Calculated properties

crystal & space group & functional & result \\
\hline
MgNiMnO$_4$ & Cmmm, orthorhombic & r2SCAN+U & gain of a spin spiral over the lowest collinear order 0.8 meV per magnetic atom; twist of the spin spiral 365 ° per nm; period of the spin spiral 10 Å; angle from collinear of the spiral's nearest spins that turn 76 ° \\
Mg19C3N7S2I & P63/mmc & r2SCAN meta-GGA & calculated least direct gap 1.39 eV \\